At the DFT-PBEsol level, Y$_2$Fe$_3$RhGe$_4$ in P-4m2, no. 115 shows a volume of 15.9 Å³/atom. At the r²SCAN+rVV10 level, AuSb4P5 in P-1 shows a volume of 24.0 Å³/atom. According to r²SCAN+rVV10, GeSi2N4 in R-3 has a volume of 11.0 Å³/atom. According to r²SCAN+U, Y$_3$MnO$_6$ in P2/c, no. 13 has a volume of 13.1 Å³/atom. At the r²SCAN+U level, NaCu$_2$O$_2$ in C2/m, no. 12 shows a volume of 11.7 Å³/atom. According to r²SCAN+U, Tl2NiGeO5 in P-1 has a volume of 14.3 Å³/atom. According to r²SCAN+rVV10, Ag$_3$SbO$_3$ in P-31m, no. 162 has a volume of 15.0 Å³/atom. At the DFT-r2SCAN level, Ir$_2$SiO$_6$ in P4$_2$22, no. 93 shows a volume of 11.0 Å³/atom.